Computed values

Formula  Method  Remark  Result
SiF₂I₂* decomposition to SiF₂I* + I* on the Si termination of C49-TiSi₂(021) in the a < c < b cell setting  optB88-vdW//rev-vdW-DF2  the same calculation in rev-vdW-DF2 missed its lab check  forward activation barrier from the adsorbed reactant 0.16 eV; Ea,app (from the gas-phase reactant) -0.39 eV
dissociation of adsorbed CCO into adsorbed C2 and O on Ru(10-11)  optB88-vdW//rev-vdW-DF2  the same calculation in rev-vdW-DF2 missed its lab check  forward activation barrier from the adsorbed reactant 1.53 eV